Simulation summary

AlGa4Sb2As3 [Cm] | PET-OMAD-S (machine-learned potential) | volume: 25 Å³ per atom
K₂TlGaSe₆ [Cm] | DFT (LDA) | volume: 27 Å³ per atom
Pd3FeAg2 [P4/mmm] | DFT (LDA) (remark: doubtful: it relaxed to a cell whose proportions differ from the given one's by over 8%) | volume: 14 Å³ per atom
Mg8SeSTe6 [Pm] | PBEsol+D3(BJ) | volume: 30 Å³ per atom